First-principles data

crystal	symmetry	case	theory	remark	result	lab value
Cd₅ZnTe₃SSe₂	Cm	-	hybrid DFT (HSE06)	-	excess enthalpy over a mechanical mixture of Cm Cd₅ZnS₄Se₂ and Cm Cd₅ZnTe₄Se₂ 10.32 meV per atom	-
Pb₃Mg₂S₅	R3̄m	-	DFT-PBEsol	-	lowest ω_opt(Γ) (< 0 if imaginary) 37.17 cm-1	-
NbCu₂Ag	P4/mmm	-	DFT (LDA)	-	atomic volume 13.9 Å3/atom	-
TiO	P-62m	-	GFN1-xTB (tight binding)	-	density of states N(E) averaged over approximately EF ± 0.2 eV 0.828 states/eV per atom	-
LaNi₂Si	Pmmn	-	PET-OMat-S (machine-learned potential)	-	VRH shear modulus G 26.15 GPa; isotropic Young's modulus in the Voigt–Reuss–Hill (VRH) scheme 71.69 GPa; ν (Hill average) 0.371; polycrystalline longitudinal sound velocity 4.352 km s⁻¹; isotropic aggregate VS 1.973 km s⁻¹; elastic-constant Debye temperature TD 254.7 K	-
BaScAu2Ga2	P-3m1	-	PET-OMAD-S (machine-learned potential)	-	C44 19.03 GPa; ν (Hill average) 0.305; polycrystalline longitudinal sound velocity 3.501 km s⁻¹; isotropic aggregate VS 1.855 km s⁻¹; elastic-constant Debye temperature TD 218.7 K	-
NiSc₂O	R3m	-	DFT-PBEsol	-	C44 52.56 GPa; ν (Hill average) 0.337; polycrystalline longitudinal sound velocity 6.207 km s⁻¹; isotropic aggregate VS 3.080 km s⁻¹; elastic-constant Debye temperature TD 432.0 K	-
AgLiHgSiSe₄	I4̄	-	Hartree-Fock+SOC	without LO-TO splitting	highest Γ-point phonon frequency 451 cm-1	-
W₈Hg	I4/mmm	uniaxial strain ε = +3.6% along [001]	DFT (r2SCAN)	-	computed band-gap energy 0.00 eV	-
B5P2AsBi2	C2	at 5 GPa	PBEsol+D3(BJ)	-	atomic volume 14.1 Å3/atom	-
HfZr₃C₂N₂	Pmmm	-	DFT-PBEsol	-	K0 258 GPa	-
Li₃H₃P₂	Pm	-	DFT (LDA)	-	average electron effective mass 0.57 m_e	-
NaScAg₂Cl₆	R3	-	HSEsol+SOC	-	computed band-gap energy 4.24 eV	-
RbAgAsCl6	C2	-	DFT-PBEsol	-	atomic volume 30.5 Å3/atom	-
rocksaline MgMoN₂	-	[0001]–[112̄0] shear strain: +6.75%	DFT (r2SCAN)	-	average nearest-neighbor distance ⟨dNN⟩ 2.072 Å; shortest bond length from N to its first coordination sphere 2.067 Å; first-shell N bond distance (max.) 2.247 Å	-
LiZrSe2	P-3m1	-	optB88-vdW	-	ΔHf -1.44 eV atom⁻¹	-
IrPS	P2₁3	-	hybrid DFT (HSE06)	-	cell length a 5.638 Å; density 9.460 g/cm^3; average nearest-neighbor distance ⟨dNN⟩ 2.220 Å; shortest bond length from P to its first coordination sphere 2.161 Å; first-shell P bond distance (max.) 2.339 Å	IrPS (pyrite type): density = 9.4 g/cm³ (298 K, X-ray density)
SnPt₂S₄Se₂	P3m1	+3% axial strain along [11̄00] at fixed cross-section	r2SCAN+D3(BJ)	-	computed band-gap energy 0.58 eV	-
CaLa₂Cu	P4mm	-	DFT-PBEsol	-	K0 30 GPa	-
Sn3GeO8	P-4m2	-1% biaxial strain in the (110) plane	PET-OMat-S+D3(BJ) (machine-learned potential)	-	strain energy per atom 1.489 meV per atom; mean in-plane stress (negative in compression) -1.827 GPa	-
IrSbP	P21/c	+3% biaxial strain in the (001) plane, other dimensions held	DFT-PBEsol	doubtful	average electronic part of the relative permittivity 21.79; orientationally averaged refractive index in the long-wavelength limit 4.668	-
AlIn₃P₃Sb	Pm	+2.4% axial strain along [100] at fixed cross-section	PET-MAD-S 1.6 (machine-learned potential)	without LO-TO splitting	highest Γ-point phonon frequency 399 cm-1	-
Cs₂CaH₂F₂	I4/mmm	-	hybrid DFT (HSE06)	-	ΔHf -1.87 eV atom⁻¹	-
Sn₃Ge₈C	P3m1	-	MACE-MPA-0 (machine-learned potential)	-	atomic volume 24.4 Å3/atom	-